Simulation summary

Compound & System & Method & Remark & Free-surface segregation energy from a substitutional site in bulk NiAl (negative if bound) (solute on the Ru fracture surface) [eV] \\
\hline
substitutional Si on the Ni site at the NiAl(110)/Ru(0001) coincidence interface & A = 0.93 nm² per solute, coincidence lattice of 8:15 surface meshes, azimuthal rotation 30°, Ru strained by -0.2% and -2.2% & DFT-r2SCAN & not checked against measurements; an idealized interface, with no sites tried inside the Ru; the conductor would break within itself first & -1.90 \\